amorphous silicon oxycarbide with 9% C and no H (modelled as Si42C10O64), reaction Si-C + NH3 → Si-NH2 + H-C of one molecule with one Si-C bond, at one 1.97 Å bond picked as typical, with the attacked Si bonded to 3 O and 1 C, and the leaving C to 4 Si at angles of 100°, 110° and 111° to the bond, in the product / r2SCAN+rVV10 (remark: the glass is a bond-switching model; other bonds change too) / Bader charge of the attacked Si 3.20 e / Bader charge of the leaving C -2.17 e / Bader charge of the molecule's N -1.76 e / Bader charge of the transferred H 0.08 e
(001) face of bare monoclinic HfO2, ordered monolayer of the carboxylic acid C19H38O2 (R-COOH → RCOO* + H*, R = octadecyl, H* on a surface anion), 2.53 × 10¹⁴ molecules/cm², 2 per cell / r2SCAN+rVV10 on rev-vdW-DF2 geometries (remark: not checked against measurements; includes a rearrangement of the surface) / reaction energy per molecule (from the uncoated surface and the gas, negative if favourable) -4.22 eV